DFT results

At the ωB97M-V//ωB97X-D3(BJ) level, gaseous IrF(NH2)⁺ (triplet, cation of: amidofluoroiridium) shows a quintet–triplet electronic energy gap (EQ − ET) of 0.53 eV.

At the PBE0-D3(BJ)//ωB97X-D3(BJ) level, gaseous WCp(CO)⁺ (triplet, cation of: carbonyl(cyclopentadienyl)tungsten) shows a quintet–triplet electronic energy gap (EQ − ET) of 0.32 eV.

At the ωB97M-V//ωB97X-D3(BJ) level, gaseous MoCpMe2⁻ (triplet, anion of: (cyclopentadienyl)dimethylmolybdenum) (remark: a ground state's spin is unsure) shows a quintet–triplet electronic energy gap (EQ − ET) of 0.14 eV.

At the PBE0-D3(BJ)//ωB97X-D3(BJ) level, gaseous OsBr3⁺ (triplet, cation of: osmium tribromide) shows a quintet–triplet electronic energy gap (EQ − ET) of 0.32 eV.

According to ωB97M-V//ωB97X-D3(BJ), gaseous Re(OH)4⁻ (triplet, anion of: tetrahydroxorhenium) (remark: a ground state's spin is unsure) has a quintet–triplet electronic energy gap (EQ − ET) of 0.07 eV.

At the B2GP-PLYP-D3(BJ)//ωB97X-D3(BJ) level, gaseous Ru(O)H⁻ (triplet, anion of: hydridooxoruthenium) (remark: a ground state's spin is unsure; spin-contaminated) shows a quintet–triplet electronic energy gap (EQ − ET) of 0.14 eV.

At the r2SCAN-D4//ωB97X-D3(BJ) level, gaseous RuF2(NH2)⁻ (triplet, anion of: amidodifluororuthenium) shows a quintet–triplet electronic energy gap (EQ − ET) of 0.33 eV.

According to r2SCAN-D4//ωB97X-D3(BJ), gaseous TiCp⁻ (triplet, anion of: (cyclopentadienyl)titanium) (remark: a ground state's spin is unsure; an electronic state is unsure) has a quintet–triplet electronic energy gap (EQ − ET) of -0.15 eV.